DFT results

* Sr2AuN in R-3m: r2SCAN meta-GGA electron mass (in the ab plane) 0.21 m_e, electron mass (along c) 0.50 m_e
* potassium scandium oxide KScO₂ in R3̄m, rhombohedral: r2SCAN meta-GGA electron mass (in the ab plane) 0.81 m_e, electron mass (along c) 0.89 m_e
* C₁₂H₁₀Br₂O₆ in P2₁/c, monoclinic: r²SCAN+rVV10 electron mass (along c) 3.4 m_e, electron mass (along b) 7.2 m_e
* AsPSr₂Zn in Cmc2₁, orthorhombic: r²SCAN+rVV10 electron mass (along c) 0.20 m_e, electron mass (along a) 0.22 m_e, electron mass (along b) 0.31 m_e
* rubidium vanadium sulfide RbVS₂ in C2/c, monoclinic: r²SCAN+rVV10 electron mass (along b) 4.4 m_e, electron mass (at 9° from a) 5.5 m_e, electron mass (at 9° from the normal to the ab plane) 27 m_e
* AlCa₃FO₁₄Si₃Ti₂ in P1̄, triclinic: r2SCAN meta-GGA electron mass (along b) 0.79 m_e, electron mass (normal to the bc plane) 8.2 m_e
* Cl₅SbTl₂ in C2, monoclinic: r²SCAN+rVV10 electron mass (along b) 0.19 m_e, electron mass (along c) 9.7 m_e
* LiGaI4 in P21/c: r²SCAN+rVV10 electron mass (normal to the bc plane) 1.1 m_e, electron mass (along b) 1.5 m_e, electron mass (along c) 2.0 m_e